DFT results

r2SCAN molecular dynamics gives the recoil ejection of F from the surface of fluorinated m-HfO2(001) (7.6 bridging F nm⁻²) (recoil of the topmost F atom (2 F-Hf bonds to the surface) at 50° to the outward normal, random open azimuth, 1.06 nm² supercell at 0 K) (remark: not checked against measurements; a weaker kick sends it skimming sideways, and might free it in the end) an E_th for recoil ejection of 13.6 eV and a ratio of threshold recoil energy to frozen-atom removal energy of 1.85.